Simulation summary

crystal; space group; functional; remark; formation energy [eV/atom]; expt.
Au4Al2Sn3BiSb2; I-42m; optB86b-vdW; doubtful: it includes the strain energy of another functional's geometry; -0.08; -
Ag2CuIn; #123; r²SCAN-L; doubtful: it includes the strain energy of another functional's geometry; 0.05; -
NaMoIn2F6; #225; r2SCAN; -; -2.36; -
BaAu4Sb; #216; HSE06; -; -0.37; -
Ca2NiP; Amm2; HSE06; doubtful: it includes the strain energy of another functional's geometry; -0.72; -
FeAl2; Fddd; SOGGA; -; -0.35; FeAl2 (P-1): formation enthalpy = -81.46 kJ/mol (298 K)
ordered SrS0.25Se0.75; #123; LDA; -; -2.16; -
LuC8; P6/mmm; r2SCAN; -; -0.04; -
SrMgOTe; #186; SevenNet-l3i5 (machine-learned potential); -; -1.88; -
BaAl2GaSi; I4mm; r2SCAN; -; -0.35; -
In2H2IBr3; #156; r²SCAN+D3(BJ); -; -0.37; -
ordered Si0.5Ge0.25Sn0.25; #8; rMS-RPBEl; -; 0.33; -
Al3P2As; #31; LDA; doubtful: it includes the strain energy of another functional's geometry; -0.56; -
Nb2Pd3Pt3; #21; rev-vdW-DF2; -; -0.56; -
W4Ni3; #191; HSE06; doubtful: it includes the strain energy of another functional's geometry; 0.25; -
La2InTe; #123; PET-OMat-S (machine-learned potential); -; -0.98; -